First-principles data

crystal & symmetry & case & functional & remark & result \\
\hline
monoclinic Sr3Al2P4 & C2/c & - & r²SCAN+rVV10 & - & formation energy per atom -1.2 eV per atom \\
CaAl4O7(110) (C2/c) covered by Gd3BiO3(20-1) (C2/m) & - & - & r²SCAN+rVV10 & - & interfacial work of separation 1.64 J m-2; shortest distance across the interface 2.26 Å; interfacial dipole 1.48 eV \\
junction between GaAsP (56.25% P) and InAlP (50% In) on GaAs(001) & - & - & HSE06 + SOC & - & ΔEc (In0.5Al0.5P relative to GaAs0.4375P0.5625) -0.106 eV; ΔEv (GaAs0.4375P0.5625 relative to In0.5Al0.5P) 0.594 eV; theoretical energy gap of GaAs0.4375P0.5625 1.71 eV; theoretical energy gap of In0.5Al0.5P 2.20 eV \\
MnPt(001) (P4/mmm) contact on ZnSe(100) (F-43m) & - & - & r²SCAN+rVV10 with HSE06 band edges & this method failed a lab check: a barrier's change between two metals on one substrate & n-type Schottky barrier 1.32 eV; p-type Schottky barrier 1.02 eV \\
P21/m TaS3(10-2) on Pm-3m ScF3(110) & - & - & r²SCAN+rVV10 & this method failed a lab check: work of separation & interfacial work of separation 0.252 J m-2 \\
a-Al2Zr2O7/GaN & - & - & r²SCAN with hybrid band edges & a learned potential made the glass; this method failed a lab check: barrier for electrons & CBO (Al2Zr2O7 relative to GaN) 1.88 eV \\
MgSe2(100) (Pa-3) covered by IrGe4(10-11) (P3_121) & - & - & r²SCAN+rVV10 & - & shortest distance across the interface 2.38 Å; interfacial dipole -0.325 eV \\
SrSnO3(010) (Pnma)/LiH(100) (Fm-3m) & - & - & r²SCAN+rVV10 with HSE06 band edges & - & ΔEv (SrSnO3 relative to LiH) -1.20 eV; ΔEc (SrSnO3 relative to LiH) -1.59 eV \\
Ba2ZnN2(110) (I4/mmm) covered by PtIn2(110) (Fm-3m) & - & - & r²SCAN+rVV10 & - & shortest distance across the interface 2.17 Å; interfacial dipole 2.31 eV \\
In0.25Ga0.75Sb/AlAs0.25Sb0.75 on In0.125Al0.875Sb(001) & - & - & HSE06 + SOC & - & ΔEc (AlAs0.25Sb0.75 relative to In0.25Ga0.75Sb) 0.428 eV; ΔEv (In0.25Ga0.75Sb relative to AlAs0.25Sb0.75) 0.468 eV; theoretical energy gap of In0.25Ga0.75Sb 0.323 eV; theoretical energy gap of AlAs0.25Sb0.75 1.22 eV \\
Mg3Nb6O11(01-12) (P-3m1) covered by TaNi2(001) (I4/mmm) & - & - & r²SCAN+rVV10 & - & shortest distance across the interface 1.87 Å; interfacial dipole 2.00 eV \\
junction between GaAs and In0.1875Al0.0625Ga0.75As0.25P0.75 on GaAs(001) & - & - & HSE06 + SOC & - & ΔEc (In0.1875Al0.0625Ga0.75As0.25P0.75 relative to GaAs) 0.281 eV; ΔEv (GaAs relative to In0.1875Al0.0625Ga0.75As0.25P0.75) 0.295 eV; theoretical energy gap of GaAs 1.30 eV; theoretical energy gap of In0.1875Al0.0625Ga0.75As0.25P0.75 1.88 eV \\
I-42d CuBS2(110) on P-6m2 InSe(0001) & - & - & r²SCAN+rVV10 & - & interfacial work of separation 0.244 J m-2; shortest distance across the interface 3.36 Å; interfacial dipole -0.0362 eV \\
a-ZrO2 with a MoTa metal gate & - & - & DFT-r2SCAN & a learned potential made the glass; this method failed a lab check: effective work function on HfO₂ & effective work function 3.95 eV \\
Nb5B6(010) (Cmmm) contact on LuVO4(110) (I4_1/amd) & - & - & r²SCAN+rVV10 with HSE06 band edges & this method failed a lab check: a barrier's change between two metals on one substrate & n-type Schottky barrier 0.484 eV; p-type Schottky barrier 3.94 eV \\
PdF4(100) (Fdd2) covered by MgB9N(0001) (R-3m) & - & - & r²SCAN+rVV10 & - & shortest distance across the interface 1.38 Å \\
W(100) (Im-3m) covered by ZrTe3(001) (P2_1/m), fit 4 & - & - & r²SCAN+rVV10 & - & interfacial work of separation 2.50 J m-2; shortest distance across the interface 2.65 Å; Φ(ZrTe3) − Φ(W) 0.506 eV \\
Al4SiC4(10-10) (P6_3mc) covered by WS2(0001) (P6_3/mmc) & - & - & r²SCAN+rVV10 & - & interfacial work of separation 0.742 J m-2; shortest distance across the interface 1.81 Å; interfacial dipole 0.749 eV \\
HfSSe/WS2 heterobilayer & - & - & r²SCAN+rVV10 & - & areal binding energy 15.8 meV/Å^2; vertical distance between the layers 3.43 Å; interfacial dipole 0.0283 eV \\
Rh impurity in Cu at T = 600 K & - & - & DFT-r2SCAN & - & Gibbs free energy of grain boundary segregation -0.129 eV; grain boundary segregation energy for the lowest-energy site -0.247 eV; volume change per solute atom 2.98 Å3 \\
RbHoO2(10-14) (R-3m) covered by CuAl(10-1) (C2/m) & - & - & r²SCAN+rVV10 & - & shortest distance across the interface 1.82 Å; interfacial dipole 3.76 eV \\
HfTe2(0001) (P-3m1) covered by PtSn(10-11) (P6_3/mmc) & - & - & r²SCAN+rVV10 & - & interfacial work of separation 0.865 J m-2; shortest distance across the interface 2.56 Å; Φ(PtSn) − Φ(HfTe2) 0.0212 eV \\
In2O3(110) (Ia-3) covered by Au(110) (Fm-3m) & - & - & r²SCAN+rVV10 & - & shortest distance across the interface 2.20 Å; interfacial dipole 0.319 eV \\
SiGe(110) (F-43m) covered by Fe3Si(110) (Fm-3m) & - & - & r²SCAN+rVV10 & - & shortest distance across the interface 2.28 Å; interfacial dipole 0.189 eV \\
Fm-3m CaS(100) on P4mm BaTiO3(100), fit 2 & - & - & r²SCAN+rVV10 & - & interfacial work of separation 0.717 J m-2; shortest distance across the interface 2.40 Å; interfacial dipole -0.360 eV \\
CaGa4O7(100) (C2/c)/Cs2O(0001) (R-3m) & - & - & r²SCAN+rVV10 with HSE06 band edges & - & ΔEv (CaGa4O7 relative to Cs2O) -3.46 eV; ΔEc (CaGa4O7 relative to Cs2O) -1.25 eV \\
MoN(10-10) (P6_3mc) covered by Al(110) (Fm-3m), fit 3 & - & - & r²SCAN+rVV10 & - & interfacial work of separation 2.63 J m-2; shortest distance across the interface 1.82 Å; Φ(Al) − Φ(MoN) -0.365 eV \\
Ti(0001) on A-type sesquioxide-type La2O3(0001) & - & - & r²SCAN+rVV10 with HSE06 band edges & - & n-type Schottky barrier 0.939 eV \\
Pca21 HfO2(110) on R-3 MgTiO3(10-14) & - & - & r²SCAN+rVV10 with HSE06 band edges & - & ΔEv (HfO2 relative to MgTiO3) 0.489 eV; ΔEc (HfO2 relative to MgTiO3) 1.26 eV \\
BaO(100) (Fm-3m) covered by LiC(101) (Immm) & - & - & r²SCAN+rVV10 & - & interfacial work of separation 0.895 J m-2; shortest distance across the interface 1.95 Å; interfacial dipole 1.03 eV \\
Sr2Nb2O7 & Fd-3m & (331) surface & DFT-r2SCAN & may be polar & specific surface energy 1.2 J m-2 \\
PrMg(110) (Pm-3m) covered by LaRu2(110) (Fd-3m) & - & - & r²SCAN+rVV10 & - & interfacial work of separation 2.88 J m-2; shortest distance across the interface 2.52 Å; Φ(LaRu2) − Φ(PrMg) 0.0742 eV \\